Calculated properties

Compound & Space group & Case & Method & Remark & Result \\
\hline
dinickel silicide & Pnma & $\mathrm{B_{i}}$ & PBEsol + defect scattering theory & not checked against measurements & residual resistivity in the dilute limit (averaged over directions) 27.6 μΩ cm per at.% \\
an intermediate of the gas-phase ligand exchange WCl6 + BH3 → WHCl5 + BH2Cl & - & singlet, with both the old and the new bonds & r2SCAN-D4//ωB97X-D3(BJ) & not checked against measurements & enthalpy at 298 K relative to the separated reactants -42.8 kJ/mol \\
nitrogen incorporated in place of oxygen in the amorphous InGaZnO$_{4}$ network & - & original O coordination: 1 Ga at 1.90 Å, 1 Zn at 2.13 Å, 2 In at 2.18 and 2.25 Å, electron chemical potential at the CBM, referred to half a molecule each of N$_{2}$ and O$_{2}$ & r2SCAN meta-GGA & a learned potential made the glass; not checked against measurements, and a related check on crystals missed; a single hole may be bound too weakly; one site in one model & formation energy (charge 0) 4.71 eV \\
gaseous OsF4 & - & name: osmium tetrafluoride & binary-encounter-Bethe (BEB) theory on Hartree-Fock orbitals with an ωB97M-V threshold & not checked against measurements; Hartree-Fock's electronic state may differ from DFT's; a ground state's spin is unsure & total electron-impact ionization cross section at 100 eV 7.45 Å²; total electron-impact ionization cross section at 200 eV 7.04 Å²; total electron-impact ionization cross section at 500 eV 4.75 Å²; total electron-impact ionization cross section at 1000 eV 3.05 Å² \\
zinc-blende InP & F-43m & Au on In's site, neutral, 2 unpaired electrons & r2SCAN + T-matrix & not checked against measurements; leaves out scattering by the defect's spin or reorientation; sensitive to a small gap between the defect's levels & resonant phonon-scattering frequency 0.88 THz \\
gaseous BH(OMe)2 & - & name: dimethoxyborane & B2GP-PLYP-D3(BJ)//ωB97X-D3(BJ) & not checked against measurements & vertical ionization energy 10.78 eV; adiabatic ionization energy 10.32 eV \\
amorphous In-Ga-Zn oxide (In:Ga:Zn = 2:1:1) & - & Ga atom (bonded to 4 O; 3.86 Å from the defect) at interstitial H (charge -1; as a hydroxyl; nearest metals Ga at 2.4 Å, Zn at 2.6 Å, Ga at 2.6 Å, Ga at 2.6 Å and In at 2.9 Å) & HSE06 on r2SCAN geometries & such values missed their lab check; a learned potential made the glass; the structure isn't a minimum in HSE06; metals trap two of the electrons, and in HSE06 such forms are almost never as stable as charge +1; includes a lasting rearrangement of the glass; the sign means little, as η is near 1 & quadrupole coupling C_Q of ⁷¹Ga 21.2 MHz \\
β-silicon nitride & - & $\mathrm{Zn_{Si}}$, total magnetic moment 1 μB for q = +1 and 2 μB for q = 0 & r2SCAN meta-GGA & the spin is unsure; a lower electronic state was found; one vibration describes it poorly; other motions may carry the capture; the carrier changes its orbital on the way; one charge would lose its carrier to a band; from an extrapolated curve; such barriers missed their lab check, and real ones can be far lower & Marcus capture barrier (electron capture at charge +1) 0.11 eV \\